Simulation summary

| crystal | symmetry | system | method | theoretical bandgap energy [eV] | experiment |
|---|---|---|---|---|---|
| MgY2Sc intermetallic | P4/mmm, #123 | (1 1 0) facet, thickness t = 9.9 Å | optPBE-vdW | 0.00 | - |
| Sc3RuAl3Sn2 intermetallic | P-62m, #189 | - | r2SCAN+rVV10 | 0.00 | - |
| (0 1 0) ordered Ge0.5Si0.5O2 surface | Cmmm, #65 | thickness t = 9.2 Å | HSEsol | 4.06 | - |
| Nb3W2Mo4 intermetallic | P-3m1, #164 | - | HISS | 0.00 | - |
| PtCu3 intermetallic | I4/mmm, #139 | (1 0 0) facet, thickness t = 3.7 Å | DFT-HSE06 | 0.00 | bulk PtCu3 (disordered fcc (A1), Fm-3m): band gap = 0 eV (metallic, no gap) |
| KPtO6I | P312, #149 | - | DFT-r2SCAN | 2.60 | - |
| potassium silver gold sulfide (K2AgAuS2) | C2/m, #12 | - | LAK | 2.56 | - |
| titanium cobalt sulfide (Ti6CoS2) | P-62m, #189 | (10-10) facet, thickness t = 5.8 Å | PBEsol+DMFT | 0.00 | - |